Y3ScO6 (Ia-3), Zr-for-Y substitution (Zr(Y)) by HSE06 → E(+1/0) - E_VBM 5.00 eV, E_CBM - E(+1/0) 0.37 eV, E(0/−1) - E_VBM 5.07 eV, E_CBM - E(0/−1) 0.30 eV
Ba2LaTaO6 (C2/m), La on the Ta site (La(Ta)) by r2SCAN with HSE06 band edges (remark: further charges may be stable) → E(−1/−2) - E_VBM 1.35 eV, E_CBM - E(−1/−2) 3.75 eV
HfSnO4 (Cmmm), native Hf interstitial (Hf(i)) by HSE06 → E(+4/+2) - E_VBM 2.66 eV, E_CBM - E(+4/+2) 1.46 eV
InGaZnO4 (P2/m), Ga monovacancy adjacent to an O monovacancy (V(Ga)–V(O)), an ordered alloy by HSE06 → E(0/−1) - E_VBM 1.11 eV, E_CBM - E(0/−1) 1.87 eV
half-Heusler ScNiSb, Ge-for-Sb substitution (Ge(Sb)) by r2SCAN with HSE06 band edges → E(0/−1) - E_VBM 0.02 eV, E_CBM - E(0/−1) 0.37 eV
Ag2Al2Te3Se (C2), Al monovacancy (V(Al)) by HSE06 → E(−2/−3) - E_VBM 1.32 eV, E_CBM - E(−2/−3) 0.75 eV
L-SbOF, O monovacancy (V(O)) by r2SCAN+rVV10 with HSE06 band edges (remark: further charges may be stable) → E(+2/0) - E_VBM 2.31 eV, E_CBM - E(+2/0) 1.88 eV
Bi25GaO39 (P1), Bi on the Ga site (Bi(Ga)) by HSE06 (remark: further charges may be stable) → E(+2/+1) - E_VBM 1.33 eV, E_CBM - E(+2/+1) 2.10 eV, E(+1/0) - E_VBM 1.38 eV, E_CBM - E(+1/0) 2.04 eV
orthorhombic SrSnO3 (Pnma), Sn vacancy by r2SCAN with HSE06 band edges → E(−3/−4) - E_VBM 2.13 eV, E_CBM - E(−3/−4) 1.40 eV
HgZnTe2 (P-4m2), Li-for-Zn substitution (Li(Zn)) by DD-RSH-CAM → E(0/−1) - E_VBM 0.02 eV, E_CBM - E(0/−1) 1.24 eV
Hf2Pd2AlSb (I-42d), Sb monovacancy (V(Sb)) by r2SCAN with HSE06 band edges → E(+1/0) - E_VBM 0.42 eV, E_CBM - E(+1/0) 0.27 eV
Y6MoO12 (R-3), native Mo interstitial (Mo(i)) by r2SCAN with HSE06 band edges (remark: further charges may be stable) → E(+3/+2) - E_VBM 3.29 eV, E_CBM - E(+3/+2) 0.35 eV
WOF4 (I4), interstitial H by DD-RSH-CAM (remark: further charges may be stable) → E(+1/0) - E_VBM 6.19 eV, E_CBM - E(+1/0) 2.85 eV
ZnZrNb2O8 (P2), O monovacancy (V(O)), site 2e at 0.28 0.8 0.81 by HSE06 (remark: further charges may be stable) → E(+2/+1) - E_VBM 3.63 eV, E_CBM - E(+2/+1) 1.23 eV, E(+1/0) - E_VBM 3.74 eV, E_CBM - E(+1/0) 1.11 eV
boron subarsenide (B6As), H in an interstitial position (H(i)) by r2SCAN with HSE06 band edges → E(+1/−1) - E_VBM 2.74 eV, E_CBM - E(+1/−1) 0.66 eV
Mg3ZnO4 (P-43m), Cl-for-O substitution (Cl(O)) by HSE06 (remark: further charges may be stable) → E(+1/0) - E_VBM 4.33 eV, E_CBM - E(+1/0) 0.12 eV